DFT results

We ran Boltzmann equation in r2SCAN on Ba₄Bi₂O (space group #107) and found that its share of the lattice thermal conductivity that is tunnelling between modes in r2SCAN at 300 K is 8.52 %, its ratio of the best direction's lattice thermal conductivity to the worst's at 300 K by the Boltzmann equation in r2SCAN is 2.08, its lattice thermal conductivity in its worst direction at 300 K by the Boltzmann equation in r2SCAN is 0.71 W/(m K), its mean width of the phonons, as a share of their frequency, in r2SCAN at 300 K is 3.7 % and its mean lattice thermal conductivity at 300 K by the Boltzmann equation in r2SCAN is 1.22 W/(m K). When Ca₂YNbO₆ (space group #14) is calculated with Boltzmann equation in r2SCAN, the share of the lattice thermal conductivity that is tunnelling between modes in r2SCAN at 300 K is 25.28 %, the ratio of the best direction's lattice thermal conductivity to the worst's at 300 K by the Boltzmann equation in r2SCAN is 1.17, the lattice thermal conductivity in its worst direction at 300 K by the Boltzmann equation in r2SCAN is 2.54 W/(m K), the mean width of the phonons, as a share of their frequency, in r2SCAN at 300 K is 3.8 % and the mean lattice thermal conductivity at 300 K by the Boltzmann equation in r2SCAN is 2.74 W/(m K).